compound & symmetry & system & functional & remark & result \\
\hline
m-zirconium dioxide & - & Os_Zr defect, charge -3, spin 1/2, about C1 symmetry, nucleus: O with 1 Os at 2.08 Å and 3 Zr at 2.11 to 2.23 Å, 2.08 Å from the atom with the most spin & HSE06 & this charge is never the stable one & isotropic ¹⁷O HFCC 0.21 MHz; A_dip(¹⁷O) (A∥ = A_iso + 2A_dip) -3.02 MHz; ¹⁷O CQ -3.11 MHz; quadrupole asymmetry parameter 0.49; spin density integrated over the atom's Voronoi cell 0.010 electrons; p-orbital spin population in the atom's PAW sphere 0.004 electrons \\
α-aluminum oxide & R3̄c & Au_Al defect, charge +1, spin 1/2, about C1 symmetry, nucleus: O with 3 Al at 1.87 to 2.02 Å and 1 Au at 1.98 Å, 1.98 Å from the atom with the most spin & HSE06 & - & isotropic ¹⁷O HFCC -12.2 MHz; A_dip(¹⁷O) (A∥ = A_iso + 2A_dip) -5.69 MHz; ¹⁷O CQ -7.75 MHz; quadrupole asymmetry parameter 0.41; spin density integrated over the atom's Voronoi cell 0.027 electrons; site-projected net spin of s character (PAW sphere) 0.002 electrons \\
HfO2 & Pca21 & Y on Hf's site next to a vacancy of O, charge 0, spin 1/2, on the O site with 3 Hf at a mean 2.10 Å, about C1 symmetry, nucleus: O with 3 Hf at 2.07 to 2.16 Å and 1 Y at 3.01 Å, 4.76 Å from the atom with the most spin & PBEsol on HSE06 geometries & the electron may be partly the host's own & isotropic ¹⁷O HFCC -9.11 MHz; A_dip(¹⁷O) (A∥ = A_iso + 2A_dip) -3.08 MHz; spin density integrated over the atom's Voronoi cell 0.042 electrons \\
HZO & Pc & La_Zr-Y_Hf associate, polar orthorhombic phase, Hf and Zr in alternate (001) planes, charge -1, spin 1/2, about C1 symmetry, nucleus: O with 1 Hf at 2.06 Å, 1 O at 2.08 Å, 1 Zr at 2.13 Å and 1 La at 2.33 Å, with the most spin & HSE06 & this charge is never the stable one & isotropic ¹⁷O HFCC -56.7 MHz; A_dip(¹⁷O) (A∥ = A_iso + 2A_dip) -87.0 MHz; ¹⁷O CQ -9.25 MHz; quadrupole asymmetry parameter 0.35; spin density integrated over the atom's Voronoi cell 0.530 electrons; site-projected net spin of s character (PAW sphere) 0.011 electrons \\
α-quartz silicon dioxide & P3₂21 & Al_Si-Naᵢ associate, charge +1, spin 1/2, about C1 symmetry, nucleus: O with 1 Si at 1.61 Å and 1 Al at 1.72 Å, 2.52 Å from the atom with the most spin & PBEsol on HSE06 geometries & HSE06, which gave the structure, may spread the hole too far & isotropic ¹⁷O HFCC -9.12 MHz; A_dip(¹⁷O) (A∥ = A_iso + 2A_dip) -38.7 MHz; ¹⁷O CQ 4.41 MHz; spin density integrated over the atom's Voronoi cell 0.249 electrons \\